Simulation summary

formula & case & theory & remark & maximum energy increase from any state to any later state along the reaction path, counting desorption [eV] \\
\hline
trimethylsilylated amorphous SiO2 (2.1 OSi(CH3)3 nm⁻², 2.1 OH nm⁻²) & etch step (*O)3Si(OSi(CH3)3) + HF(g) + H2O(g) → (*O)2SiF(OSi(CH3)3) + *OH + H2O(g) (HF breaking the Si-O back bond, with H2O as the proton's relay), initial coordination shell of the reacting Si: 4 O at 1.59, 1.61, 1.65 and 1.65 Å, scissile bond 1.61 Å, supercell area 1.45 nm² & HSE06-D3(BJ)//r²SCAN+rVV10 & r2SCAN+rVV10 missed its lab check on barriers; a better way to the gas may need less; one patch of a glass that a learned potential made; one site of one small amorphous model; the saddle covers only part of the step & 1.09 \\